Calculated properties

clean (100) surface of germanium with p(2×2) ordering of buckled dimers, surface Ge atom (bonded to 3 Ge, and to Cl of the adsorbate; 0.5 Å below the adsorbate-free surface's top heavy atom) beside the adsorbed product of the step MoO2Cl2 → MoO2Cl* + Cl*, areal coverage of 0.78 per square nanometer | HSE06 ΔSCF on r2SCAN+rVV10 geometries (remark: its lab check passed, but had no case like this; a 3p hole stands in for the 3d one; the product may have lower forms) | Ge 3d5/2 core-level binding energy (CLBE, from the surface's pre-adsorption vacuum level, aligned to one measured peak) 34.35 eV | Ge 3d5/2 binding energy shift relative to the substrate peak 0.53 eV
bare Si0.5Ge0.5(100) slab with surface dimers buckled in a p(2 × 2) pattern, surface Ge atom (bonded to 3 Si, and to C of the adsorbate; 0.5 Å below the adsorbate-free surface's top heavy atom) beside intact adsorbed hexafluoroacetylacetone (enol), areal coverage of 0.82 per square nanometer | HSE06 ΔSCF on r2SCAN+rVV10 geometries (remark: its lab check passed, but had no case like this; one random arrangement of the alloy; a 3p hole stands in for the 3d one) | Ge 3d5/2 core-level binding energy (CLBE, from the surface's pre-adsorption vacuum level, aligned to one measured peak) 34.24 eV | Ge 3d5/2 binding energy shift relative to the substrate peak 0.30 eV